Computed values

- TaRh3, (111) surface slab, slab thickness of about 11 Å: DFT (PBEsol) a-axis length 5.439 Å, mean nearest-neighbour distance 2.634 Å, distance between the outermost atomic planes 8.797 Å
- Ti3Mo3Al2 (R32): r2SCAN meta-GGA a-axis length 7.102 Å, lattice constant c 8.624 Å
- Ba4Ag3Ga (Pmm2): r2SCAN meta-GGA a-axis length 4.756 Å, b lattice parameter 4.949 Å, lattice constant c 12.30 Å
- PtAg5 (P4/mmm): r2SCAN meta-GGA a-axis length 2.856 Å, lattice constant c 12.38 Å, crystal density 12.07 g/cc, mean nearest-neighbour distance 2.851 Å, minimum atomic pair distance r_min 2.847 Å
- Ca2AgGa3Ge4 (P-4m2): DFT (PBEsol) a-axis length 4.500 Å, lattice constant c 10.08 Å
- MgCuZn2Se4 (I-42m): r2SCAN meta-GGA a-axis length 5.645 Å, lattice constant c 11.55 Å, crystal density 4.823 g/cc, mean nearest-neighbour distance 2.431 Å, minimum atomic pair distance r_min 2.397 Å
- MnCo2Al4 (R-3m), Hf substituting for Mn, 1 in 6: r2SCAN meta-GGA a-axis length 4.098 Å, lattice constant c 19.48 Å, average of the 14 shortest interatomic distances from the doping site 2.734 Å, atomic volume change ΔΩ/Ω_0 1.970 %
- MnCo7 (Fm-3m): r2SCAN meta-GGA a-axis length 7.098 Å
- Ba3O2 (I41md): r2SCAN meta-GGA a-axis length 7.815 Å, lattice constant c 12.16 Å, crystal density 3.972 g/cc, mean nearest-neighbour distance 2.535 Å, minimum atomic pair distance r_min 2.533 Å
- NbNi8, (100) surface slab, ~11 Å thick ({110} of the parent cubic lattice): DFT (PBEsol) a-axis length 3.541 Å, b lattice parameter 7.487 Å, mean nearest-neighbour distance 2.432 Å, distance between the outermost atomic planes 9.879 Å
- Ag2TeS (P1): DFT (PBEsol) a-axis length 5.878 Å, b lattice parameter 6.091 Å, lattice constant c 6.153 Å
- CoCu5Al (R3m): r2SCAN meta-GGA a-axis length 2.575 Å, lattice constant c 43.47 Å, crystal density 8.057 g/cc, mean nearest-neighbour distance 2.541 Å, minimum atomic pair distance r_min 2.530 Å
- CsCu3S2 (P-3m1), Cl on the S site, substitution level 1/12: r2SCAN meta-GGA a-axis length 5.305 Å, lattice constant c 6.753 Å, average of the 3 shortest interatomic distances from the doping site 2.530 Å, atomic volume change ΔΩ/Ω_0 0.505 %
- Ba3In2O5Te (P4/mmm): HSE06 hybrid DFT a-axis length 4.254 Å, lattice constant c 11.98 Å, crystal density 6.504 g/cc, mean nearest-neighbour distance 2.436 Å, average distance between Te and its 22 nearest neighbours 3.975 Å
- α-Si3N4 (P31c): HSE06 hybrid DFT a-axis length 7.747 Å, lattice constant c 5.615 Å [measured: a = 7.748, c = 5.618 Å (hexagonal, 298 K, hexagonal form with the longer c axis)]
- Sc2Cu3Ga (R-3m), Cd on the Ga site, substitution level 1/4: r2SCAN meta-GGA a-axis length 5.106 Å, lattice constant c 12.41 Å, average of the 6 shortest interatomic distances from the doping site 2.604 Å, atomic volume change ΔΩ/Ω_0 2.052 %
- ScCr6Ge6 (P6/mmm): r2SCAN meta-GGA a-axis length 5.018 Å, lattice constant c 8.215 Å, crystal density 7.348 g/cc, mean nearest-neighbour distance 2.543 Å, minimum atomic pair distance r_min 2.504 Å [measured: a = 5.102, c = 8.229 Å (HfFe6Ge6 type)]
- V2O3F3 (P1): r2SCAN meta-GGA a-axis length 5.180 Å, b lattice parameter 5.233 Å, lattice constant c 8.902 Å
- CaHfSiO5 (C2/c), B substituting for Si, 1 in 4: HSE06 hybrid DFT a-axis length 6.641 Å, b lattice parameter 8.789 Å, lattice constant c 7.470 Å, average of the 4 shortest interatomic distances from the doping site 1.505 Å, atomic volume change ΔΩ/Ω_0 -2.141 %
- Na5CuO2Te (P4/mmm): r2SCAN meta-GGA a-axis length 4.699 Å, lattice constant c 8.320 Å
- Nb3Rh (Pm-3n), Co on the Rh site, substitution level 1/8: r2SCAN meta-GGA a-axis length 5.138 Å, average of the 12 shortest interatomic distances from the doping site 2.843 Å, atomic volume change ΔΩ/Ω_0 -0.627 %
- YSc2Pt9 (P4/mmm), W on the Sc site, substitution level 1/4: r2SCAN meta-GGA a-axis length 4.014 Å, lattice constant c 12.02 Å, average of the 12 shortest interatomic distances from the doping site 2.777 Å, atomic volume change ΔΩ/Ω_0 -0.547 %
- MgSc3Ni2 (P4/mmm), Ca on the Mg site, 25% Ca-doped: r2SCAN meta-GGA a-axis length 3.173 Å, lattice constant c 11.36 Å, average of the 12 shortest interatomic distances from the doping site 3.365 Å, atomic volume change ΔΩ/Ω_0 4.362 %
- InGa2Sb3 (Cc), Ti on the Ga site (site 1 of 2), substitution level 1/12: r2SCAN meta-GGA a-axis length 7.705 Å, b lattice parameter 13.32 Å, lattice constant c 7.706 Å, average of the 4 shortest interatomic distances from the doping site 2.725 Å, atomic volume change ΔΩ/Ω_0 0.688 %